DFT results

At the rVV10 level, hexagonal WSn3S4Se4 (space group P-6m2) (remark: doubtful: the cell and its end members may not have kept one structure) shows an energy of mixing from WSSe and SnSSe in the P-6m2 structure of 110.4 meV/atom.
At the rVV10 level, hexagonal WSnS2Se2 (space group P-6m2) (remark: doubtful: the cell and its end members may not have kept one structure) shows an energy of mixing from WSSe and SnSSe in the P-6m2 structure of 112.8 meV/atom.